Q: What does r²SCAN+rVV10 give for the reaction Si-Si + HF → Si-F + H-Si of one molecule with one Si-Si bond in non-crystalline SiOₓ of composition x = 1.75 (Si40O70 cell) (at one 2.35 Å bond picked for a low product, with the attacked Si bonded to 3 O and 1 Si, and the leaving Si to 3 O and 1 Si at angles of 106°, 111° and 113° to the bond, in the product) (remark: the glass is a bond-switching model)?
A: The distance from the attacked Si to the leaving Si is 3.94 Å, the distance from the attacked Si to the molecule's F is 1.58 Å, the distance from the molecule's F to the transferred H is 4.32 Å and the distance from the leaving Si to the transferred H is 1.47 Å.

Task: estimate the r²SCAN+rVV10 result for the reaction Si-Si + H2O → Si-OH + H-Si of one molecule with one Si-Si bond in hydrogenated silicon-rich silicon nitride (SRN, a-SiN:H, H atomic fraction 13%) represented by Si52N56H16 (at one 2.37 Å bond picked for a low product, with the attacked Si bonded to 3 N and 1 Si, and the leaving Si to 3 N and 1 Si at angles of 98°, 98° and 117° to the bond, with the molecule beside it, before it reacts) (remark: the glass is a bond-switching model).
Answer: distance from the attacked Si to the leaving Si 2.38 Å, distance from the attacked Si to the molecule's O 2.54 Å, distance from the molecule's O to the transferred H 0.97 Å and distance from the leaving Si to the transferred H 4.59 Å

Q: What does r²SCAN+rVV10 give for the reaction Si-Si + HF → Si-F + H-Si of one molecule with one Si-Si bond in non-crystalline SiC hydrogenated to 42 at.% H (cell formula Si40C44H60) (at one 2.47 Å bond picked for a low transition state, with the attacked Si bonded to 3 C and 1 Si, and the leaving Si to 3 C and 1 Si at angles of 101°, 110° and 119° to the bond, with the molecule beside it, before it reacts) (remark: the glass is a bond-switching model)?
A: The distance from the attacked Si to the leaving Si is 2.47 Å, the distance from the attacked Si to the molecule's F is 2.48 Å, the distance from the molecule's F to the transferred H is 0.97 Å and the distance from the leaving Si to the transferred H is 3.77 Å.